First-principles data

antipolar orthorhombic (Pbca) Hf0.5Zr0.5O2 with Eu on 18.8% of the cation sites and compensating vacancies on 4.69% of the O sites, stress-free, one quasi-random Hf13Zr13Eu6O61 cell; r2SCAN+rVV10 (remark: not checked against measurements; the polar phase is strongly distorted; a more distorted form of the stress-free polar phase is lower; the antipolar phase is strongly distorted; a more distorted form of the stress-free antipolar phase is lower); energy relative to the polar orthorhombic Pca2_1 phase -19.6 meV per formula unit
antipolar orthorhombic (Pbca) Hf0.75Zr0.25O2 with Sr on 6.25% of the cation sites and compensating vacancies on 3.12% of the O sites, stress-free, one quasi-random Hf23Zr7Sr2O62 cell; LDA (remark: not checked against measurements); energy relative to the polar orthorhombic Pca2_1 phase -25.1 meV per formula unit
P42/nmc tetragonal Hf₀.₅Zr₀.₅O₂ containing 3.12% calcium and 6.25% tantalum on the metal sites, stress-free, one quasi-random Zr15Hf14Ta2CaO64 cell; r²SCAN (remark: the same calculation in r2SCAN+rVV10 missed its lab check; the tetragonal cell is distorted, and is tetragonal only on average); energy relative to the polar orthorhombic Pca2_1 phase 41.2 meV per formula unit
P42/nmc tetragonal Hf₀.₅Zr₀.₅O₂ containing 6.25% lanthanum and 3.12% tungsten on the metal sites, stress-free, one quasi-random Zr15Hf14La2WO64 cell; GGA-PBEsol (remark: the same calculation in r2SCAN+rVV10 missed its lab check); energy relative to the polar orthorhombic Pca2_1 phase 14.4 meV per formula unit
monoclinic HfO₂, space group P21/c, with La on 3.12% and P on 3.12% of cation sites, stress-free, one quasi-random Hf30LaPO64 cell; LDA (remark: not checked against measurements); energy relative to the polar orthorhombic Pca2_1 phase -30.4 meV per formula unit
tetragonal (P42/nmc) HfO2 with Sc on 6.25% of the cation sites and H on 3.12% of the anion sites, stress-free, one quasi-random Hf30Sc2O62H2 cell; GGA-PBEsol (remark: the same calculation in r2SCAN+rVV10 missed its lab check); energy relative to the polar orthorhombic Pca2_1 phase 64.9 meV per formula unit
antipolar Pbca HfO₂ co-doped with 3.12% Al and 3.12% Y on the cation sublattice and charge-compensated by 1.56% vacancies on the O sublattice, stress-free, one quasi-random Hf30AlYO63 cell; r2SCAN+rVV10 (remark: not checked against measurements); energy relative to the polar orthorhombic Pca2_1 phase -19.5 meV per formula unit
antipolar Pbca HfO₂ co-doped with 3.12% Al on the cation sublattice and 1.56% H on the anion sublattice, stress-free, one quasi-random Hf31AlO63H cell; HSE06 on r2SCAN+rVV10 geometries (remark: not checked against measurements); energy relative to the polar orthorhombic Pca2_1 phase -4.4 meV per formula unit
antipolar Pbca Hf₀.₅Zr₀.₅O₂ co-doped with 3.12% La on the cation sublattice and 1.56% F on the anion sublattice, stress-free, one quasi-random Zr16Hf15LaO63F cell; GGA-PBEsol (remark: not checked against measurements); energy relative to the polar orthorhombic Pca2_1 phase -13.3 meV per formula unit
monoclinic P21/c structure of ZrO₂ doped with aluminum on 12.5% of the cation sites, compensated by vacancies on 3.12% of the O sites, the dopants being clustered on neighbouring sites, stress-free, Zr28Al4O62 cell; HSE06 on r2SCAN+rVV10 geometries (remark: not checked against measurements); energy relative to the polar orthorhombic Pca2_1 phase -49.5 meV per formula unit
tetragonal (P42/nmc) ZrO2 with Ca on 6.25% of the cation sites and W on 6.25% of the cation sites, stress-free, one quasi-random Zr28Ca2W2O64 cell; LDA (remark: the same calculation in r2SCAN+rVV10 missed its lab check); energy relative to the polar orthorhombic Pca2_1 phase -11.9 meV per formula unit
magnesium and tungsten co-doped ZrO₂, antipolar orthorhombic phase (Pbca), at 3.12% and 3.12% of cation sites, respectively, stress-free, one quasi-random Zr30MgWO64 cell; HSE06 on r2SCAN+rVV10 geometries (remark: not checked against measurements); energy relative to the polar orthorhombic Pca2_1 phase -6.1 meV per formula unit
P21/c Hf₀.₅Zr₀.₅O₂ co-doped with 6.25% Al and 6.25% Gd on the cation sublattice, charge-compensated by vacancies on 3.12% of O sites, stress-free, one quasi-random Hf14Zr14Al2Gd2O62 cell; GGA-PBEsol (remark: not checked against measurements; a more distorted form of the stress-free monoclinic phase is lower); energy relative to the polar orthorhombic Pca2_1 phase -38.9 meV per formula unit
Ho-doped tetragonal (P42/nmc) Hf₀.₅Zr₀.₅O₂ with Ho on 18.8% of cation sites and compensating vacancies on 4.69% of O sites, stress-free, one quasi-random Hf13Zr13Ho6O61 cell; GGA-PBEsol (remark: the same calculation in r2SCAN+rVV10 missed its lab check; the polar phase is strongly distorted; a more distorted form of the stress-free polar phase is lower; the tetragonal cell is distorted, and is tetragonal only on average; nearer to cubic than to tetragonal); energy relative to the polar orthorhombic Pca2_1 phase -65.6 meV per formula unit
monoclinic ZrO₂ of space group P21/c doped with Sc at a 6.25% cation-site fraction and H at a 3.12% anion-site fraction, stress-free, one quasi-random Zr30Sc2O62H2 cell; r2SCAN+rVV10 (remark: not checked against measurements); energy relative to the polar orthorhombic Pca2_1 phase -39.2 meV per formula unit
La,H-codoped t-Hf₀.₅Zr₀.₅O₂ (P42/nmc) with 3.12% La on the cation sublattice and 1.56% H on the anion sublattice, stress-free, one quasi-random Zr16Hf15LaO63H cell; r2SCAN+rVV10 (remark: this method missed its lab check); energy relative to the polar orthorhombic Pca2_1 phase 54.8 meV per formula unit
antipolar Pbca Hf₀.₅Zr₀.₅O₂ co-doped with 6.25% La on the cation sublattice and 3.12% Cl on the anion sublattice, stress-free, one quasi-random Hf15Zr15La2O62Cl2 cell; LDA (remark: not checked against measurements); energy relative to the polar orthorhombic Pca2_1 phase -17.8 meV per formula unit
P42/nmc tetragonal HfO₂ containing 6.25% calcium and 6.25% tungsten on the metal sites, stress-free, one quasi-random Hf28Ca2W2O64 cell; HSE06 on r2SCAN+rVV10 geometries (remark: the same calculation in r2SCAN+rVV10 missed its lab check; the tetragonal cell is distorted, and is tetragonal only on average); energy relative to the polar orthorhombic Pca2_1 phase 10.7 meV per formula unit
monoclinic HfO₂, space group P21/c, with Ga on 9.38% and V on 9.38% of cation sites, stress-free, one quasi-random Hf26Ga3V3O64 cell; LDA (remark: not checked against measurements); energy relative to the polar orthorhombic Pca2_1 phase -39.1 meV per formula unit
Tm-doped tetragonal (P42/nmc) HfO₂ with Tm on 6.25% of cation sites and compensating vacancies on 1.56% of O sites, stress-free, one quasi-random Hf30Tm2O63 cell; GGA-PBEsol (remark: the same calculation in r2SCAN+rVV10 missed its lab check); energy relative to the polar orthorhombic Pca2_1 phase 39.2 meV per formula unit
P42/nmc tetragonal Hf₀.₅Zr₀.₅O₂ containing 6.25% aluminum and 6.25% phosphorus on the metal sites, stress-free, one quasi-random Hf14Zr14Al2P2O64 cell; r²SCAN (remark: the same calculation in r2SCAN+rVV10 missed its lab check; the tetragonal cell is distorted, and is tetragonal only on average); energy relative to the polar orthorhombic Pca2_1 phase -95.9 meV per formula unit
strontium and tantalum co-doped HfO₂, antipolar orthorhombic phase (Pbca), at 3.12% and 6.25% of cation sites, respectively, stress-free, one quasi-random Hf29Ta2SrO64 cell; LDA (remark: not checked against measurements); energy relative to the polar orthorhombic Pca2_1 phase -18.9 meV per formula unit
P42/nmc tetragonal Hf₀.₅Zr₀.₅O₂ containing 3.12% magnesium and 6.25% tantalum on the metal sites, stress-free, one quasi-random Zr15Hf14Ta2MgO64 cell; LDA (remark: the same calculation in r2SCAN+rVV10 missed its lab check; the tetragonal cell is distorted, and is tetragonal only on average); energy relative to the polar orthorhombic Pca2_1 phase 38.8 meV per formula unit
monoclinic (P21/c) HfO2 with Ho on 12.5% of the cation sites and compensating vacancies on 3.12% of the O sites, stress-free, one quasi-random Hf28Ho4O62 cell; GGA-PBEsol (remark: not checked against measurements); energy relative to the polar orthorhombic Pca2_1 phase -33.7 meV per formula unit
P42/nmc tetragonal HfO₂ containing 3.12% aluminum and 3.12% vanadium on the metal sites, stress-free, one quasi-random Hf30AlVO64 cell; GGA-PBEsol (remark: the same calculation in r2SCAN+rVV10 missed its lab check; the tetragonal cell is distorted, and is tetragonal only on average); energy relative to the polar orthorhombic Pca2_1 phase 26.3 meV per formula unit
La,Cl-codoped t-ZrO₂ (P42/nmc) with 3.12% La on the cation sublattice and 1.56% Cl on the anion sublattice, stress-free, one quasi-random Zr31LaO63Cl cell; r2SCAN+rVV10 (remark: this method missed its lab check); energy relative to the polar orthorhombic Pca2_1 phase 40.2 meV per formula unit
tetragonal (P42/nmc) ZrO2 with Zn on 6.25% of the cation sites and Mo on 6.25% of the cation sites, stress-free, one quasi-random Zr28Zn2Mo2O64 cell; LDA (remark: the same calculation in r2SCAN+rVV10 missed its lab check; the tetragonal cell is distorted, and is tetragonal only on average); energy relative to the polar orthorhombic Pca2_1 phase -4.3 meV per formula unit
monoclinic (P21/c) HfO2 with Mg on 3.12% of the cation sites and W on 3.12% of the cation sites, stress-free, one quasi-random Hf30MgWO64 cell; r²SCAN (remark: not checked against measurements); energy relative to the polar orthorhombic Pca2_1 phase -59.4 meV per formula unit
P42/nmc tetragonal ZrO₂ containing 12.5% lanthanum and 6.25% tungsten on the metal sites, stress-free, one quasi-random Zr26La4W2O64 cell; r²SCAN (remark: the same calculation in r2SCAN+rVV10 missed its lab check; the tetragonal cell is distorted, and is tetragonal only on average); energy relative to the polar orthorhombic Pca2_1 phase -35.2 meV per formula unit
P42/nmc ZrO₂ with 3.12% of the anion sites occupied by N and 3.12% by F, stress-free, Zr32O60N2F2 cell; r²SCAN (remark: the same calculation in r2SCAN+rVV10 missed its lab check); energy relative to the polar orthorhombic Pca2_1 phase 36.1 meV per formula unit
yttrium and tungsten co-doped HfO₂, antipolar orthorhombic phase (Pbca), at 6.25% and 3.12% of cation sites, respectively, stress-free, one quasi-random Hf29Y2WO64 cell; HSE06 on r2SCAN+rVV10 geometries (remark: not checked against measurements); energy relative to the polar orthorhombic Pca2_1 phase -12.6 meV per formula unit
P42/nmc tetragonal HfO₂ containing 6.25% scandium and 3.12% tungsten on the metal sites, stress-free, one quasi-random Hf29Sc2WO64 cell; GGA-PBEsol (remark: the same calculation in r2SCAN+rVV10 missed its lab check); energy relative to the polar orthorhombic Pca2_1 phase 64.3 meV per formula unit